DFT results

N on O's site near the interface of amorphous Al2O3 on amorphous InGa3Zn2O8, 1.2 Å into the amorphous Al2O3 from interface 1, at a site bonded to 2 Al + 1 Ga / hybrid DFT (HSE06) (remark: one site in one model; this method missed its lab check) / 14N isotropic hyperfine interaction at the main spin-bearing atom, charge state +4 17.2 MHz